Calculated properties

Task: estimate the HSE06 on r2SCAN geometries result for a Ga atom (bonded to 4 O; 3.17 Å from the defect) at an O vacancy (charge 0; the missing O was bonded to 3 Ga; nearest metals Ga at 1.6 Å, Ga at 1.7 Å, Ga at 1.8 Å, Ga at 3.2 Å and Ga at 3.4 Å) in amorphous Ga2O3 (remark: such values missed their lab check; a learned potential made the glass; the sign means little, as η is near 1).
Answer: quadrupole coupling C_Q of ⁷¹Ga 15.1 MHz

Q: What does r2SCAN give for a Ga atom (bonded to 5 O; to 6 O without the defect; 3.25 Å from the defect) at an O vacancy holding one H (charge -1; as H on metal; the missing O was bonded to 1 In, 2 Ga and 1 Zn; nearest metals Zn at 2.1 Å, In at 2.2 Å, Ga at 2.2 Å, Ga at 2.8 Å and Zn at 3.1 Å) in In-Ga-Zn oxide (amorphous, 1:4:1 metal atomic ratio) (remark: such values missed their lab check; a learned potential made the glass; it may ionize in a larger cell; metals trap two of the electrons, and in HSE06 such forms are almost never as stable as charge +1)?
A: The quadrupole coupling C_Q of ⁷¹Ga is 17.4 MHz and the field-gradient asymmetry η is 0.68.

Task: estimate the LAK on r2SCAN geometries result for a Ga atom (bonded to 4 O at 1.79 to 1.89 Å) (the higher in coupling of 2 such) in Ga-Zn-O in the amorphous phase (Ga:Zn at. ratio 5:1) (defect-free, quenched sample 6) (remark: such values missed their lab check; a learned potential made the glass).
Answer: quadrupole coupling C_Q of ⁷¹Ga -10.0 MHz

Task: estimate the LAK on r2SCAN geometries result for a Ga atom (bonded to 5 O; 3.71 Å from the defect) at an O vacancy (charge +2; the missing O was bonded to 1 In and 2 Ga; nearest metals Ga at 2.2 Å, Ga at 2.4 Å, Ga at 2.8 Å, Ga at 2.8 Å and In at 2.9 Å) in amorphous In-Ga oxide (In:Ga = 1:5) (remark: such values missed their lab check; a learned potential made the glass).
Answer: quadrupole coupling C_Q of ⁷¹Ga 18.1 MHz